First-principles data

crystal; case; method; minimum Ga-Ir distance between adsorbate Ga and surface Ir [Å]
GaEt3 adsorbed on bare Ir(111); coverage 0.98 per nm², reacted: split into GaC2H5 (on Ir) and 2 × C2H5 (on Ir), 2 Ga-C bonds opened; rev-vdW-DF2; 2.50